Computed values

- Ca₂RhIrZn (space group Imm2): r²SCAN sizes of spin moments (with spin-orbit coupling, Rh) 0.11 μB, sizes of spin moments (with spin-orbit coupling, Ir) 0.09 μB, net spin moment (with spin-orbit coupling) 0.19 μB per formula unit
- Fe₄Ir₃Pd (space group Pmmm): r²SCAN sizes of spin moments (with spin-orbit coupling, Fe) 3.25 μB
- Cs₂Ce₂PuSe₆ (space group C2/m): r2SCAN+rVV10 sizes of spin moments (with spin-orbit coupling, Ce) 0.75 μB, sizes of spin moments (with spin-orbit coupling, Pu) 4.36 μB
- Fr2CoF6 (space group Fm-3m): r2SCAN+U sizes of spin moments (with spin-orbit coupling, Co) 0.91 μB, net spin moment (with spin-orbit coupling) 1.00 μB per formula unit